| compound | space group | system | method | result |
|---|---|---|---|---|
| In₃GaAl₄Sb₈ | Pm | neutral V_{In} defect (site 3 of 3), 32-atom cell | r²SCAN | average outward breathing displacement of the defect's nearest neighbours -0.270 Å; maximum host-atom displacement 0.397 Å |
| (110)-oriented Pb₃SnS₂Se₂ surface | P4/mmm | 11.9 Å film | PBEsol | IP 4.28 eV |
| (110)-oriented FeSi-type PdAl surface | - | 10.3 Å film | MEAM (force field) | surface energy per unit area 1.54 J/m^2 |
| Ni3Sn-type Ti₃In | - | Zn_{In} defect, 1 in 6 | PBEsol | substitutional energy 0.44 eV |
| (100)-oriented H₂MnOCl₂ surface | Pnma | 4.4 Å film | r²SCAN | magnetic moment 0.83 μ_B/atom |
| CsCl-type RhIn | Pm-3m | Zr substituting for In, 12.5% Zr | PBEsol | electronic density of states near the Fermi level (within about 0.4 eV) 0.508 states/eV per atom |
| (110)-oriented V₃Cr₅ surface | P4/mmm | 4.0 Å film | HSE06 | work function φ 4.70 eV |
| antiperovskite Ni₃InN | - | Sc_{In} defect, 1 in 8 | PBEsol | substitutional energy -1.03 eV |